Simulation summary

crystal  space group  method  polycrystalline transverse sound velocity [km/s]  Debye temperature (elastic) [K]
Mg2ZnS2Se  Cmc2_1, #36  DFT (PBEsol)  2.527  299.5
Li3Hg2In3SeS7  P1, #1  SevenNet-0 (machine-learned potential)  1.779  203.6
Co2CuPtNi3  P-1, #2  EAM (force field)  2.430  361.1
Ca4Cd3Ag  Im-3m, #229  PET-OMat-S (machine-learned potential)  1.865  204.0
BeZnTeS  Cm, #8  DFT (PBEsol)  2.743  331.8
SrAg2AuGa4  I4/mmm  MACE-MPA-0 (machine-learned potential)  1.322  159.2
Ta4Nb2Mo  Cmmm, #65  PET-MAD-S 1.6 (machine-learned potential)  2.279  290.1
Co4Ni5  I4/mmm  DFT (PBEsol)  3.555  540.8
CsK5H4F2  C2/m, #12  DFT (PBEsol)  2.274  267.9
Pb2Cd2Sn4TeS7  Cm  PET-OMat-S (machine-learned potential)  1.443  159.8
RbCdSbBr2Cl4  C2, #5  DFT (PBEsol)  1.156  119.8
BeCd3TeSe3  R3m, #160  PET-MAD-S 1.6 (machine-learned potential)  1.909  212.7
Na2LiRh3S6  R-3, #148  PET-OMat-S (machine-learned potential)  2.772  354.0
Cu5PdAu6In4  Fmmm, #69  PET-OMAD-S (machine-learned potential)  1.284  172.2
Ba3Be3As2PH3  R3, #146  SevenNet-l3i5 (machine-learned potential)  2.491  311.7
Pb3Se2S  Cmcm, #63  MACE-MPA-0 (machine-learned potential)  1.598  172.2
BaSrSi4  P2/m, #10  DFT (PBEsol)  3.137  359.9
Ti12Ir2CuNi  Fm-3, #202  MACE-MPA-0 (machine-learned potential)  2.275  308.0
Ga2Al2S2TeSe3  P1, #1  DFT (r2SCAN)  2.325  260.5
Ti2NbP  Cmcm, #63  DFT (PBEsol)  3.902  523.0
CsKPb2Br6  Amm2, #38  DFT (r2SCAN)  1.255  125.7
CoNi5In2  I4/mmm, #139  SevenNet-0 (machine-learned potential)  2.339  332.6
Rb2AlGaSe3S  P1  PET-MAD-S 1.6 (machine-learned potential)  1.547  162.9
Ba8Sb3AsH4  I4mm, #107  PET-MAD-S 1.6 (machine-learned potential)  1.986  207.9
In2GaBP4  Pmm2, #25  PET-OMAD-S (machine-learned potential)  3.042  371.7
BiSb7P6Se2  Cm  PET-OMat-S (machine-learned potential)  1.708  192.4
Sc6Zr3SO2  C2/m, #12  DFT (r2SCAN)  3.125  388.8
Zn2WO4  C2/c, #15  DFT (PBEsol)  2.522  354.1
Co3Si2Ge  P-3m1  DFT (r2SCAN)  3.077  461.5
Cd4O2SeS  I-4, #82  DFT (r2SCAN)  1.657  202.2
Co2VSiGe  Cmcm, #63  PET-OMat-S (machine-learned potential)  2.194  313.9
Mn2Rh3Sb  P-3m1  DFT (PBEsol)  1.855  256.5